Computed values

PBEsol+DMFT predicts that a substitutional Fe impurity at the Cr site (Fe_Cr) (site 2 of 2) in MgCr4S8 (R-3m, no. 166) (1/8 substitution) has a largest lasting moment of a d shell in the paramagnet of 2.925 μB and a largest instantaneous moment of a d shell of 3.191 μB. PBEsol+DMFT gives a substitutional Cu impurity at the Mn site (Cu_Mn) in MnCo3Se4 (P-43m, no. 215) (1/4 substitution) a largest lasting moment of a d shell in the paramagnet of 0.618 μB and a largest instantaneous moment of a d shell of 2.151 μB. PBEsol+DMFT predicts that Mg substituting for Pt (site 2 of 2) in FePt3 (P4/mmm) (1 in 24) has a largest lasting moment of a d shell in the paramagnet of 2.887 μB and a largest instantaneous moment of a d shell of 3.030 μB. PBEsol+DMFT gives V2CS2 (P-3m1, no. 164) a largest lasting moment of a d shell in the paramagnet of 0.084 μB and a largest instantaneous moment of a d shell of 1.745 μB. PBEsol+DMFT predicts that a substitutional Ru impurity at the Mn site (Ru_Mn) in Mn3Pt (Pm-3m, no. 221) (with 16.7% ruthenium) has a largest lasting moment of a d shell in the paramagnet of 2.659 μB and a largest instantaneous moment of a d shell of 3.105 μB. PBEsol+DMFT predicts that a (110)-oriented film of MgCo3Al2 (thickness ≈ 8 Å, Tl substituted for the outermost Al) has a largest lasting moment of a d shell in the paramagnet of 0.689 μB, a largest instantaneous moment of a d shell of 1.531 μB and a mass enhancement of the quasiparticles of 1.931. PBEsol+DMFT predicts that a substitutional Sn impurity at the Mn site (Sn_Mn) in AlB2-type manganese diboride (1/8 substitution) has a largest lasting moment of a d shell in the paramagnet of 2.842 μB and a largest instantaneous moment of a d shell of 3.206 μB. PBEsol+DMFT gives RuIrO4 (I41md, no. 109) a largest lasting moment of a d shell in the paramagnet of 0.344 μB, a largest instantaneous moment of a d shell of 1.497 μB and a mass enhancement of the quasiparticles of 1.253. PBEsol+DMFT predicts that ZrFe6P4 (P-6m2) has a largest lasting moment of a d shell in the paramagnet of 0.220 μB and a largest instantaneous moment of a d shell of 1.681 μB. PBEsol+DMFT gives the (110) surface of Ta5Mo (P4/mmm) (4.6 Å film) a largest lasting moment of a d shell in the paramagnet of 0.125 μB, a largest instantaneous moment of a d shell of 1.752 μB and a mass enhancement of the quasiparticles of 1.017. PBEsol+DMFT gives Sr2Cu3NiAs4 (P-4m2, no. 115) a largest lasting moment of a d shell in the paramagnet of 0.198 μB and a largest instantaneous moment of a d shell of 0.986 μB. PBEsol+DMFT predicts that O substituting for N (site 2 of 3) in Zn3MoN4 (Pmn21) (1 in 16) has a largest lasting moment of a d shell in the paramagnet of 0.784 μB and a largest instantaneous moment of a d shell of 1.731 μB.